Computed values

1. (101)-oriented alpha-cristobalite SiO2 with 4.9 Q3 Si-OH surface sites per nm², band of the Si-O stretch of OH bonded to Si (mixed with the bend of OH bonded to Si; motion of the slab's own bonds; 5 modes per cell) at the reacting site before the step O-SiMe3* + ZrCl4 → O-ZrCl3* + SiMe3Cl (earlier: SiMe3(NMe2) binds at O-H and loses NMe2 as HNMe2), 1.6 nm² cell: r2SCAN+rVV10 (remark: not checked against measurements) out-of-plane IR intensity per cell 430 km/mol